zinc-blende GaAs (F-43m), Sc on Ga's site, neutral, 1e20 defects/cm³ by r²SCAN + T-matrix and Boltzmann transport (remark: this method missed its lab check) => mean phonon-defect scattering rate from the mass change alone (0.5 THz) 0.0014 ns⁻¹, mean phonon-defect scattering rate from the mass change alone (1 THz) 0.026 ns⁻¹, mean phonon-defect scattering rate from the mass change alone (1.5 THz) 0.18 ns⁻¹, mean phonon-defect scattering rate from the mass change alone (2 THz) 1.3 ns⁻¹, mean phonon-defect scattering rate from the mass change alone (3 THz) 7.1 ns⁻¹, mean phonon-defect scattering rate from the mass change alone (4 THz) 1.2 ns⁻¹
polar orthorhombic (Pca21) Hf0.5Zr0.5O2 with Mg on 3.12% of the cation sites and compensating vacancies on 1.56% of the O sites, stress-free, one quasi-random Zr16Hf15MgO63 cell, single domain, axis 1 the long one and 3 along the polarization as counted from fluorite by GGA-PBEsol (remark: not checked against measurements) => elastic constant C44 80 GPa, elastic constant C55 79 GPa, elastic constant C66 116 GPa
bare Cu(111) surface, reaction Si(nBu)(OH)3 → C4H11O3Si* + H* (by O-H scission; Si(nBu)(OH)3 = butyltrihydroxysilane), 0.88 nm² surface unit cell by RPBE//r²SCAN+rVV10 (remark: r2SCAN+rVV10 missed its lab check on barriers; crowded by its periodic images) => activation barrier (from the adsorbed state) 1.25 eV, transition-state energy (relative to the separated reactants) 1.78 eV
gas-phase dissociative electron attachment e⁻ + BH(OMe) → BH⁻ + OCH3 by r²SCAN-D4//ωB97X-D3(BJ) (remark: not checked against measurements) => thermochemical threshold energy at 0 K 4.85 eV